First-principles data

We ran r²SCAN+rVV10 on a single B adatom on W(110) and found that its shortest interatomic distance to W at the top of the lowest hopping barrier is 2.06 angstrom, its z_TS − z_top(clean) for the lowest-barrier hop is 1.46 angstrom, its atoms-in-molecules (AIM) charge at the saddle point of the minimum-barrier hop is -0.60 e and its absolute value of the Hirshfeld-projected spin moment on the adatom, easiest-hop TS is 0.00 Bohr magnetons.